orthorhombic ZrMoGe (space group Pnma, orthorhombic) by DFT (LDA) -> spin-fluctuation repulsion parameter μₛ 0.07
CoNi2Sn4 (space group C2/m) by DFT (LDA) -> spin-fluctuation repulsion parameter μₛ 0.20